According to PBEsol ΔSCF on r2SCAN+rVV10 geometries, a surface Hf atom (bonded to 6 O, and to O of the adsorbate; 1.6 Å below the adsorbate-free surface's top heavy atom) beside intact adsorbed (3-aminopropyl)triethoxysilane on OH-terminated m-HfO2(-111) (terminal OH: 2.3 nm⁻², bridging OH: 2.3 nm⁻²) (coverage 0.76 per nm²) (remark: its lab check passed, but had no case like this; partly dissociated, with a bond stretched by over 18%; a bond of the surface opens; less sure for a transition metal in a compound) has a Hf 4f7/2 binding energy shift relative to the substrate peak of -0.14 eV. At the PBEsol ΔSCF on r2SCAN+rVV10 geometries level, a Hf atom (in Cl3H2Hf2O3; bonded to 2 O and 3 Cl) of the adsorbed product of the step Hf-O-H* + HfCl4 → Hf-O-HfCl3* + HCl (earlier: HfCl4 binds at O-H and loses Cl as HCl, then H2O replaces the grafted group's Cl with OH, releasing HCl (three times)) on low-cristobalite SiO2 (101) facet terminated by single silanols at 4.9/nm² (coverage 0.61 per nm²) (remark: not checked against measurements; the product may have lower forms; less sure for a transition metal in a compound) shows a hafnium 4f7/2 core-electron binding energy shift (ΔCEBE) from Hf bonded to 4 Cl in gaseous HfCl4 of -1.29 eV. According to r2SCAN ΔSCF on r2SCAN+rVV10 geometries, a Hf atom (in C13H17HfO; bonded to O and 10 C, and to N of the surface) of the adsorbed product of the step N-H* + Hf(MeCp)2Me(OMe) → N-Hf(MeCp)2(OMe)* + CH4 on β-Si3N4(0001) surface with 6.0 NH2 and 6.0 NH groups per nm² (coverage 0.67 per nm²) (remark: not checked against measurements; the product may have lower forms; less sure for a transition metal in a compound) has a core-level Hf 4f7/2 binding-energy shift (relative to Hf bonded to O and 11 C in gaseous Hf(MeCp)2Me(OMe)) of -0.57 eV, an initial-state part of the Hf 4f7/2 shift (relative to Hf bonded to O and 11 C in gaseous Hf(MeCp)2Me(OMe)) of 0.29 eV and a final-state (screening) part of the Hf 4f7/2 shift (relative to Hf bonded to O and 11 C in gaseous Hf(MeCp)2Me(OMe)) of -0.86 eV. At the HSE06 ΔSCF on r2SCAN+rVV10 geometries level, a Hf atom (in H2HfO2; bonded to 2 O, and to 3 O of the surface) of the adsorbed product of the step O-H* + O-Hf(OH)3* → (O)2Hf(OH)2* + H2O (earlier: HfCl4 binds at O-H and loses Cl as HCl, then H2O replaces the grafted group's Cl with OH, releasing HCl (three times)) on hydroxylated α-Al2O3(0001), with 15.3 bridging OH per nm² (coverage 0.73 per nm²) (remark: not checked against measurements; the product may have lower forms; less sure for a transition metal in a compound) shows a hafnium 4f7/2 core-electron binding energy shift (ΔCEBE) from Hf bonded to 4 Cl in gaseous HfCl4 of -4.13 eV. At the r2SCAN ΔSCF on r2SCAN+rVV10 geometries level, a Hf atom (bonded to 4 Cl, and to 2 O of the surface) of intact adsorbed HfCl4 on AlN(10-10) with coadsorbed OH and H, one on each first-layer Al and N atom, respectively (coverage 1.08 per nm²) (remark: not checked against measurements; the surface is metastable, as it has a lower form; less sure for a transition metal in a compound) shows a hafnium 4f7/2 core-electron binding energy shift (ΔCEBE) from Hf bonded to 4 Cl in gaseous HfCl4 of -2.32 eV, a Hf 4f7/2 binding-energy shift excluding final-state relaxation, relative to Hf coordinated to 4 Cl in gaseous HfCl4 of -1.30 eV and an electronic relaxation part of the hafnium 4f7/2 XPS shift, referenced to Hf attached to 4 Cl in HfCl4 vapour of -1.02 eV.